Crystal; Case; Method; Remark; Zn 2p ⟨ΔEb⟩ over 9 Zn sites (zero at the mean Zn binding energy of the film without defects) [eV]; min. ΔBE(Zn 2p) (9 Zn sites, vs. mean Zn BE of the defect-free film) [eV]; ΔBE(Zn 2p) relative to the Zn mean in the defect-free film (max of 9 Zn sites) [eV]
a-InGaZnO4 (cooling rate 270 K/ps); "metal with a share of the trapped electrons at an O vacancy holding one H (charge -1; with two electrons trapped on metals)"; HSE06 ΔSCF on r²SCAN geometries; "not checked against measurements; a learned potential made the glass; without the cell's charged background, about 0.2 eV higher per unit of positive charge; most sites may ionize in a larger cell; most sites include a lasting rearrangement of the glass; most sites are probably less stable than at charge +1"; -0.01; -0.41; 0.56